Computed values

r2SCAN gives an O–O defect pair (Oᵢ–Oᵢ) in alpha-quartz silica (charge state -2, C1 symmetry) (remark: further local modes may be missing) an oxygen–oxygen bond distance in the defect centre of 1.474 Å and a total spin magnetic moment of 0 Bohr magnetons.